Compound & System & Method & Remark & E$_{seg}$ relative to a substitutional site in bulk RhAl (negative if bound) [eV] \\
\hline
Sn substituting for Al at the Σ5 (310)[001] symmetric tilt grain boundary in RhAl with the CsCl structure & substituting on the most open Al site, one solute atom per 0.84 nm² & DFT-r2SCAN & not checked against measurements & -1.60 \\